DFT results

optB88-vdW//rev-vdW-DF2 run on step Ir(CH2CHCH2)(CO)3* + O* → Ir(CH2CHCH2)(CO)2* + CO2* on Ir(211) with a preadsorbed O coverage of 7.7 nm⁻², 1.82 nm² cell (remark: the same calculation in rev-vdW-DF2 missed its lab check on clean surfaces' barriers; the barrier may be too high, as the path starts above the reactants' lowest state; a lower path, on which other bonds change too, may exist; the clean surface's cell may differ in width) finished: transition-state destabilization relative to the clean surface, both energies referenced to the gas (positive = less stable) = 3.36 eV
optB88-vdW//rev-vdW-DF2 run on reaction Ru(chd)(CO)3* → Ru(CO)3* + chd* on Ru(10-15) precovered with 5.9 CO per nm², 1.69 nm² cell, chd: 1,3-cyclohexadiene (remark: the same calculation in rev-vdW-DF2 missed its lab check on clean surfaces' barriers; the barrier may be far too high, as the path may not begin at the reactant's lowest pose; the clean surface was searched harder than the layer; it binds differently on the clean surface; DFT didn't follow the whole path; the clean surface's value is doubtful) finished: transition-state destabilization relative to the clean surface, both energies referenced to the gas (positive = less stable) = 0.68 eV
RPBE//rev-vdW-DF2 run on the reaction Rh(MeCp)(chd)* → Rh(chd)* + (MeCp)* on Rh(111) precovered with 5.7 NH per nm², 1.57 nm² cell, chd: 1,3-cyclohexadiene (remark: the barrier may be far too high, as the path may not begin at the reactant's lowest pose; the clean surface's value is doubtful; DFT didn't follow the whole path; it binds differently on the clean surface) finished: transition-state destabilization relative to the clean surface, both energies referenced to the gas (positive = less stable) = 1.89 eV